cyclo[C(C(C)(CH3))CHCC(CH2)CHCH]* + O* → cyclo[C(C(C)(CH3))CCC(CH2)CHCH]* + OH* on Ru(0001)
functional: rev-vdW-DF2
remark: the barrier may be too low, as DFT didn't follow the whole path
C-H distance in the transition state (breaking bond): 2.36 Å
H-O distance in the transition state (forming bond): 0.98 Å
magnitude of the transition state's imaginary frequency (rigid slab): 156 cm-1
net Bader charge on the adsorbate in the transition state: -1.83 e
zero-point correction to the forward barrier: -0.07 eV

decomposition of surface-bound (CH3)3CNH2 to surface-bound CH3C(CH2)(CH3)NH2 and hydrogen adatom on Mo(110)
functional: rev-vdW-DF2
C-H distance in the transition state (breaking bond): 1.54 Å
magnitude of the transition state's imaginary frequency (rigid slab): 1059 cm-1
net Bader charge on the adsorbate in the transition state: -0.35 e
zero-point correction to the forward barrier: -0.17 eV

the reaction Rh(MeCp)(chd)* → Rh(cyclo[CH2CHCHCHCHCH])(MeCp)* + H* on Rh(111), chd: 1,3-cyclohexadiene
functional: rev-vdW-DF2
C-H distance in the transition state (breaking bond): 1.48 Å
magnitude of the transition state's imaginary frequency (rigid slab): 835 cm-1
net Bader charge on the adsorbate in the transition state: 0.17 e
zero-point correction to the forward barrier: -0.13 eV

reaction Ir(EtCp)(cod)* + O* → Ir(cyclo[C(CHCH3)CHCHCHCH])(cod)* + OH* on Ir(111) precovered with 5.0 O per nm², 1.61 nm² cell, cod: 1,5-cyclooctadiene
functional: rev-vdW-DF2
C-H distance in the transition state (breaking bond): 1.40 Å
H-O distance in the transition state (forming bond): 1.18 Å
magnitude of the transition state's imaginary frequency (rigid slab): 1094 cm-1
net Bader charge on the adsorbate in the transition state: 0.01 e
zero-point correction to the forward barrier: -0.22 eV